Calculated properties

- SrSnS2 (Pmn21), (100) surface, 8.3 Å film: HISS calculated lowest direct bandgap 2.211 eV
- CdZn3Se2Te2 (11-20) (R3m), 8.4 Å thick: HISS calculated lowest direct bandgap 2.821 eV
- anticotunnite Li2S (010), 3.8 Å thick: HISS calculated lowest direct bandgap 3.872 eV
- AgBi2Se3Cl (010) (P2_1/m), 6.1 Å thick: HSE06 calculated lowest direct bandgap 1.934 eV
- ScTeI (Pmmn), 2D slab, 3-layer stack: HSE06+D3 calculated lowest direct bandgap 1.523 eV, harmonic average of the effective mass of holes over crystal directions 0.261 mₑ
- Sb2Te3 (P-3m1), 2D slab, 3-layer stack: HSE06+D3 calculated lowest direct bandgap 0.747 eV
- Ag3AsSe4 (100) (Pmn2_1), 4.0 Å thick: r2SCAN calculated lowest direct bandgap 0.798 eV
- Mg2ZnO3 (100) (Cmc2_1), 4.9 Å thick: HSE06 calculated lowest direct bandgap 3.795 eV